Formula & Space group & Theory & Result \\
\hline
Li-Rh-Be compound LiRhBe & P4/nmm & r2SCAN meta-GGA & formation energy from the elements -0.33 eV atom⁻¹ \\
SiPNH$_{6}$ & P-1 & r2SCAN+D4 & magnetic moment per atom 0.00 μB per atom \\
lanthanum tungsten nitride (LaWN$_{3}$) & C2/c & r2SCAN meta-GGA & formation energy from the elements -1.19 eV atom⁻¹ \\
yttrium bromide (YBr$_{3}$) & R-3 & an optimally tuned hybrid (PBE-based) & optimally tuned α$_{SR}$ 47.8 %; mean-square spread of the Wannier orbital chosen for optimal tuning 1.75 Å² \\